Calculated properties

We ran PET-MAD-S 1.6 (machine-learned potential) on Ta$_{3}$Pt$_{4}$Cu (space group #47) and found that its bulk modulus is 225 GPa.

When Cs$_{2}$AgTaSe$_{4}$ (space group #70) is calculated with r2SCAN meta-GGA, the bulk modulus is 15 GPa.

When AuGaTe$_{2}$ (space group #1) is calculated with DFT (PBEsol), the bulk modulus is 24 GPa.

We ran SevenNet-l3i5 (machine-learned potential) on HgZnS2 (space group Pmn21) and found that its bulk modulus is 57 GPa.